crystal  space group  theory  remark  result
CrAu5  C2/m  LDA  not the ground state  density of states within about 0.4 eV of the Fermi level 0.462 states/eV per atom; spin polarisation near the Fermi level 26.55 %; largest spin moment on one atom 3.832 μB
PtSrSb$_2$  Cmmm, #65  OFR2  -  density of states within about 0.2 eV of the Fermi level 0.172 states/eV per atom